Computed values

Li2PbUO6 [R3]
functional: r2SCAN
ΔE(VB1–VB2): 0.28 eV

C8H11N3O4Zn [P-1]
functional: r2SCAN+rVV10
ΔE(VB1–VB2): 0.05 eV

rhombohedral BaSe [R3m, No. 160]
functional: r2SCAN+rVV10
ΔE(VB1–VB2): 0.27 eV

Na4DySc3Te8 [R-3m]
functional: r2SCAN+rVV10
ΔE(VB1–VB2): 0.00 eV

monoclinic TaAg$_7$S$_6$ [Pc, No. 7]
functional: r2SCAN
ΔE(VB1–VB2): 0.00 eV

monoclinic YSiSe$_3$ [P2$_1$/c, No. 14]
functional: r2SCAN
ΔE(VB1–VB2): 0.29 eV

tetragonal Ba$_3$Si$_2$ [P4$_3$2$_1$2, No. 96]
functional: r2SCAN
ΔE(VB1–VB2): 0.00 eV

tetragonal Nd$_4$PrN$_5$ [I4, No. 79]
functional: r2SCAN
ΔE(VB1–VB2): 0.00 eV

LaAuOSe [P4bm]
functional: r2SCAN
ΔE(VB1–VB2): 0.00 eV

monoclinic K$_2$GeF$_8$ [C2/m, No. 12]
functional: r2SCAN
ΔE(VB1–VB2): 0.01 eV

tetragonal Sn$_3$NaK$_3$Se$_8$ [P4/nbm, No. 125]
functional: r2SCAN+rVV10
ΔE(VB1–VB2): 0.00 eV

C2H5Cd2N5O8S2 [P-1]
functional: r2SCAN+rVV10
ΔE(VB1–VB2): 0.22 eV

monoclinic LuLi$_3$I$_6$ [C2, No. 5]
functional: r2SCAN+rVV10
ΔE(VB1–VB2): 0.00 eV

hexagonal GaTe [P6$_3$/mmc, No. 194]
functional: r2SCAN+rVV10
ΔE(VB1–VB2): 0.94 eV

MoS2 [P-6m2]
functional: r2SCAN+rVV10
ΔE(VB1–VB2): 1.85 eV

orthorhombic Nd$_4$N$_2$Te$_3$ [Pnma, No. 62]
functional: r2SCAN+rVV10
ΔE(VB1–VB2): 0.00 eV

Sn3GeBr8 [R-3m]
functional: r2SCAN+rVV10
ΔE(VB1–VB2): 0.00 eV

MgTiRhIn [F-43m]
functional: r2SCAN
ΔE(VB1–VB2): 0.00 eV

tetragonal ScCuCa$_2$O$_3$Se [P4/nmm, No. 129]
functional: r2SCAN
ΔE(VB1–VB2): 0.00 eV

orthorhombic CaAgK$_2$Br$_5$ [Cmc2$_1$, No. 36]
functional: r2SCAN+rVV10
ΔE(VB1–VB2): 0.07 eV

monoclinic TmTlLiCl$_5$ [C2/c, No. 15]
functional: r2SCAN+rVV10
ΔE(VB1–VB2): 0.51 eV

SmSI [R-3m]
functional: r2SCAN+rVV10
ΔE(VB1–VB2): 0.54 eV

tetragonal Sn$_2$PdFeTa$_2$ [I$\bar{4}$2d, No. 122]
functional: r2SCAN
ΔE(VB1–VB2): 0.00 eV

monoclinic Al$_2$Se$_3$ [Cc, No. 9]
functional: r2SCAN
ΔE(VB1–VB2): 0.59 eV

tetragonal HfLiON [P4/mmm, No. 123]
functional: r2SCAN
ΔE(VB1–VB2): 0.00 eV

orthorhombic NbAtCl$_3$ [Immm, No. 71]
functional: r2SCAN+rVV10
ΔE(VB1–VB2): 0.34 eV

trigonal Mg$_2$CaSb$_2$ [P$\bar{3}$m1, No. 164]
functional: r2SCAN+rVV10
ΔE(VB1–VB2): 0.09 eV

triclinic Li$_6$Zn$_3$B$_4$O$_{12}$ [P$\bar{1}$, No. 2]
functional: r2SCAN
ΔE(VB1–VB2): 0.01 eV

SrHfGeO5 [C2/c]
functional: r2SCAN
ΔE(VB1–VB2): 0.11 eV

tetragonal ordered Hg$_{0.5}$Cd$_{0.5}$At$_2$ [P$\bar{4}$m2, No. 115]
functional: r2SCAN+rVV10
ΔE(VB1–VB2): 0.00 eV

monoclinic Bi$_2$Sr$_2$O$_5$ [P2$_1$/m, No. 11]
functional: r2SCAN
ΔE(VB1–VB2): 0.07 eV

Rb2LiGaAs2 [Ibam]
functional: r2SCAN+rVV10
ΔE(VB1–VB2): 0.10 eV